First-principles data

## Gd4Cu2O (I4/mmm), (001) surface
r2SCAN results
surface energy γ: 1.05 J/m^2